DFT results

With DFT (LDA), we obtain for Mg(Sb) in BaAgSbSe3 (P2_1/m, monoclinic) (1-in-4 replacement) (remark: doubtful: it includes the strain energy of another functional's geometry) an energy of substitution of -1.68 eV.

With DFT (r2SCAN), we obtain for Ge(Mg) in anti-bixbyite magnesium nitride (1-in-24 replacement) an energy of substitution of 3.49 eV.

Calculations on Cl(S) (next to 1 Ag and 3 Ni) in Ni6AgS8 (R-3, rhombohedral) (1-in-16 replacement) with DFT (r2SCAN) yield an energy of substitution of -0.04 eV.

With r²SCAN+rVV10, we obtain for Fe(Co) (site 1 of 3) in Co7B3 (P6_3mc, hexagonal) (1-in-28 replacement) (remark: doubtful: it includes the strain energy of another functional's geometry) an energy of substitution of -0.10 eV.

With hybrid DFT (HSE06), we obtain for Zn at the B position in Tl₃BO₃ (thallium(I) orthoborate) (P6₃/m) (1 of 4 replaced) (remark: doubtful: it includes the strain energy of another functional's geometry) an energy of substitution of 4.70 eV.

Calculations on Cl(B) in TaAlB (C2/c, monoclinic) (1-in-10 replacement) with DFT-PBEsol yield an energy of substitution of 5.45 eV.

With HSE06+D3(BJ), we obtain for Cl(Te) (site 2 of 2) in ordered PtSSe0.5Te0.5 (P3m1, trigonal) (1-in-6 replacement) an energy of substitution of 0.46 eV.

With hybrid DFT (HSE06), we obtain for Rh substituting for Si in β-MoSi2 (P6222) (1 in 18) an energy of substitution of 1.16 eV.

With PET-MAD-S 1.6 (machine-learned potential), we obtain for Li(Zn) (next to 1 Ge and 4 Zn) in Sr2Zn5Ge3 (Cmm2, orthorhombic) (1-in-15 replacement) an energy of substitution of 0.33 eV.

With r²SCAN+rVV10, we obtain for O(N) in Ti4InBiN2 (P-6m2, hexagonal) (1-in-8 replacement) an energy of substitution of -1.04 eV.

Calculations on Ru(Rh) in Mg2RhAl3 (R-3m, rhombohedral) (1-in-4 replacement) with optB86b-vdW (remark: doubtful: it includes the strain energy of another functional's geometry) yield an energy of substitution of 0.58 eV.

With DFT-PBEsol, we obtain for Ti substituting for Cr (8-fold site) in Cr5BSi3 (P63/mcm) (1 in 20) an energy of substitution of -0.35 eV.

With DFT (LDA), we obtain for Si(Sb) (site 2 of 3) in Ga6P2AsSb3 (P3m1, trigonal) (1-in-9 replacement) (remark: doubtful: it includes the strain energy of another functional's geometry) an energy of substitution of 0.40 eV.

With DFT-PBEsol, we obtain for Cl(S) in ordered Mg0.5Cd0.5S0.5Te0.5 (I2_12_12_1, orthorhombic) (1-in-8 replacement) an energy of substitution of 0.54 eV.

With MACE-MPA-0 (machine-learned potential), we obtain for O(N) in Hf2InN (R-3m, rhombohedral) (1-in-7 replacement) an energy of substitution of -1.07 eV.

Calculations on Hf(Lu) in lutetium trihydride (P-3c1, trigonal) (1-in-6 replacement) with MACE-MPA-0 (machine-learned potential) yield an energy of substitution of 0.86 eV.

Calculations on S(Se) (site 2 of 3) in Cd3Se2Te (Fdd2, orthorhombic) (1-in-8 replacement) with hybrid DFT (HSE06) (remark: doubtful: it includes the strain energy of another functional's geometry) yield an energy of substitution of 0.07 eV.

Calculations on Ti(Ta) in ordered Ta0.5Nb0.5W2 (P-3m1, trigonal) (1-in-6 replacement) with r²SCAN+SOC (remark: doubtful: it includes the strain energy of another functional's geometry) yield an energy of substitution of 0.15 eV.

Calculations on In substituting for Ga in rock-salt GaTe (Fm-3m) (1 in 27) with SevenNet-l3i5 (machine-learned potential) yield an energy of substitution of -0.17 eV.

With MS1, we obtain for Br(S) (site 1 of 3) in orpiment (arsenic trisulfide) (1-in-24 replacement) (remark: doubtful: it includes the strain energy of another functional's geometry) an energy of substitution of 1.10 eV.

With optB86b-vdW, we obtain for Co(Ru) in Ru2NiB2 (P4/mbm, tetragonal) (1-in-16 replacement) (remark: doubtful: it includes the strain energy of another functional's geometry) an energy of substitution of 0.09 eV.

Calculations on Cd(Ga) (site 2 of 4) in ordered GaTe0.75S0.25 (P-3m1, trigonal) (1-in-24 replacement) with DFT (LDA) (remark: doubtful: it includes the strain energy of another functional's geometry) yield an energy of substitution of 0.87 eV.

With r²SCAN+rVV10+SOC, we obtain for Zr substituting for La in LaNi4Si (Cmmm) (1 in 6) (remark: doubtful: it includes the strain energy of another functional's geometry) an energy of substitution of -0.21 eV.

Calculations on Cd(Tl) in LuTlS2 (R-3m, rhombohedral) (1-in-7 replacement) with MS0 (remark: doubtful: it includes the strain energy of another functional's geometry) yield an energy of substitution of 1.33 eV.